When Yb2Pd2In in P4/mbm is calculated with HSE06, the density of states within about 0.4 eV of the Fermi level is 0.376 states/eV per atom. We ran r2SCAN on NiPd2Sn4 in P1 and found that its density of states within about 0.4 eV of the Fermi level is 0.391 states/eV per atom and its energy of mixing from Ni3Sn4 and Pd3Sn4 in the C2/m structure is 11.38 meV/atom. We ran PBEsol on ruthenium incorporated on the iridium sublattice (RuIr) in TiIr2Al in I4/mmm (1/16 substitution) and found that its density of states within about 0.4 eV of the Fermi level is 0.278 states/eV per atom. We ran r2SCAN on hafnium incorporated on the lanthanum sublattice (HfLa) (next to 4 Ag, 6 La and 4 Mg) in Mg2La3Ag in C2/m (1/12 substitution) and found that its density of states within about 0.4 eV of the Fermi level is 0.995 states/eV per atom. We ran SG4 on a neutral Au vacancy (site 4 of 7) in Au14CuIn in Amm2 (32-atom cell) and found that its density of states within about 0.4 eV of the Fermi level is 0.302 states/eV per atom. When paramontroseite VO2 in Pnma is calculated with LDA, the density of states within about 0.4 eV of the Fermi level is 0.600 states/eV per atom, the spin polarisation near the Fermi level is 67.56 % and the largest spin moment on one atom is 0.754 μB. When Ir4NbSn7 in Immm (closely spaced dopants) is calculated with optB88-vdW, the density of states within about 0.4 eV of the Fermi level is 0.389 states/eV per atom. We ran r²SCAN+rVV10 on Li substituting for Ni in CoPtNiAl3 in P4/mmm (1 in 8) and found that its density of states within about 0.4 eV of the Fermi level is 0.398 states/eV per atom. We ran BLYP on Zn substituting for Cu in NbPtCu4 in F-43m (1 in 16) and found that its density of states within about 0.4 eV of the Fermi level is 0.502 states/eV per atom. When iron incorporated on the copper sublattice (FeCu) (next to 3 In and 6 Y) in YCuIn in P31m (1/9 substitution) is calculated with PBEsol, the density of states within about 0.4 eV of the Fermi level is 0.593 states/eV per atom, the spin polarisation near the Fermi level is -9.79 %, the net spin moment of the cell is 0.613 μB and the largest spin moment on one atom is 0.900 μB. We ran BLYP on CoNi2Sb in P4/mmm and found that its density of states within about 0.4 eV of the Fermi level is 0.879 states/eV per atom. When RuBiAs in P21/c is calculated with HSE06, the density of states within about 0.4 eV of the Fermi level is 0.485 states/eV per atom. We ran HSE06 on Ga3NPSb in C2 and found that its density of states within about 0.4 eV of the Fermi level is 0.094 states/eV per atom. When BaIrRhSi2 in I-4m2 is calculated with PBEsol, the density of states within about 0.4 eV of the Fermi level is 0.316 states/eV per atom. We ran r²SCAN+SOC on Cd substituting for Zn (site 3 of 3) in Zn7Al in P-6m2 (1 in 21) and found that its density of states within about 0.4 eV of the Fermi level is 0.205 states/eV per atom. When V substituting for Ta (site 4 of 4) in Ta4MoS10 in R3m (25% V) is calculated with r²SCAN+D3(BJ), the density of states within about 0.4 eV of the Fermi level is 0.344 states/eV per atom, the spin polarisation near the Fermi level is -22.30 %, the net spin moment of the cell is 2.81 μB and the largest spin moment on one atom is 1.049 μB.